CsK2OsO4 [I-4m2] was studied in r²SCAN, where its conduction-band effective mass equals 12.00 m_0.
Within r²SCAN, Fr2Mg3F8 [C2/m] is found to have a conduction-band effective mass of 0.48 m_0.
Sr2BiScO6 [P2_1/c] was studied in r²SCAN, where its conduction-band effective mass equals 0.69 m_0.
NiWO4 [P2/c] was studied in r2SCAN+U, where its conduction-band effective mass equals 2.70 m_0.